Computed values

formula & space group & functional & heat of formation [eV per atom] \\
\hline
SnLi2MgSe3Te & Cm & r2SCAN+SOC & -1.01 \\
BiAl2AsTe4 & P2/m & r²SCAN & -0.05 \\